Simulation summary

According to transition-state theory on RPBE with r²SCAN+rVV10's prefactor, an individual iridium atom adsorbed on the (111) surface of silver under an equibiaxial compressive strain of 3% (remark: not checked against measurements; functionals disagree on its spin; only a scale, as the barrier is under 3 kT) has a site-to-site jump frequency per path along the easiest direction at 100 °C of 7.7e+10 s⁻¹, a site-to-site jump frequency per path along the easiest direction at 250 °C of 1.8e+11 s⁻¹ and a site-to-site jump frequency per path along the easiest direction at 400 °C of 2.9e+11 s⁻¹.
At the r²SCAN with HSE06 band edges level, interstitial Cl in ScAl7N8 in Cm (an ordered alloy) (remark: a lower state may be missing; not converged with the cell's size; the host's gap may be too narrow; the guest may have taken a host atom's site) shows a (+2/+1) charge transition level above the VBM of 1.08 eV and a (+2/+1) charge transition level below the CBM of 4.26 eV.
According to r²SCAN+rVV10//rev-vdW-DF2, OCCHCO adsorbed on Rh(100) (remark: the same calculation in rev-vdW-DF2 missed its lab check) has a ΔEf (vs. H2O(g), CH4(g), H2(g)) of 4.08 eV.
At the HSE06 on r²SCAN geometries level, an O atom (bonded to 2 In and 1 Ga; 2.71 Å from the defect) at an O vacancy holding two H (charge 0; as two H on metals; the missing O was bonded to 1 In and 2 Ga; nearest metals In at 1.9 Å, Ga at 2.0 Å, Ga at 2.5 Å, Ga at 3.2 Å and Ga at 3.6 Å) in amorphous phase of In-Ga-Zn-O with 2:3:1 cation stoichiometry (remark: such values missed their lab check; a learned potential made the glass; includes a lasting rearrangement of the glass) shows a ¹⁷O NMR quadrupolar coupling parameter C_Q of 4.57 MHz.
According to HSE06 on r²SCAN+rVV10 geometries, wurtzite AlN with substitutional Mg on 12.5% of cations, charge-compensated by N vacancies on 4.17% of the N sublattice (stress-free, one quasi-random Al42Mg6N46 cell, lowest unconstrained path found for polarization reversal in 48 formula units) has a calculated band gap (at the transition state) of 1.73 eV.
According to HSE06 ΔSCF on r²SCAN geometries, a Ga atom (with a share of the trapped electrons; neighbours O at 1.91, 1.92 and 1.95 Å; nearest metal In at 2.82 Å; 2.52 Å from the defect) at an O vacancy holding one H (charge -1; as H on metal; the missing O was bonded to 2 In, 1 Ga and 1 Zn; nearest metals Zn at 2.0 Å, In at 2.2 Å, In at 2.3 Å, Ga at 2.5 Å and Ga at 3.3 Å) in amorphous phase of In-Ga-Zn-O with 4:1:1 cation stoichiometry (remark: not checked against measurements; a learned potential made the glass; it may ionize in a larger cell; metals trap two of the electrons, and in HSE06 such forms are almost never as stable as charge +1; without the cell's charged background, about 0.2 eV higher per unit of positive charge) has a Ga 2p BE shift vs. mean Ga BE of the defect-free film of -0.63 eV.
According to a mean-field microkinetic model on optB88-vdW//rev-vdW-DF2 (worse than guessing on published processes), thermal ALD of TiAl on Al-terminated γ-TiAl(110) from TiCpCl3, then Al(CH3CH(CH2)CH3)3 (doses: 10 Pa for 2 s then 100 Pa for 10 s, with 5 s purges) (remark: this model missed its lab check; the model has no sink for the precursor's carbon, so any that stays limits growth; saturation is unsure, as dense layers rebuild the surface; no growth of TiAl, with solid C favoured; that may be false, as this functional puts deposition too far uphill; the co-reactant alone keeps depositing its own metal; not yet steady) has a net growth per cycle of aluminum at a deposition temperature of 400 °C of 0.20 atoms/nm² and a net growth per cycle of titanium at a deposition temperature of 400 °C of 0.0094 atoms/nm².
At the rev-vdW-DF2//r²SCAN+rVV10 level, the reaction NH3(g) → NH2* + H* (dissociative adsorption; NH2 goes to the Ga atom and H to the P atom) at two bonded surface atoms (bare Ga and bare P) on clean GaP(110) (1.25 nm² cell) (remark: r2SCAN+rVV10 missed its lab check on barriers) shows a transition-state energy above the adsorbed reactants of 1.89 eV, a TS energy relative to isolated reactants of 0.59 eV and a reverse activation energy of 0.99 eV.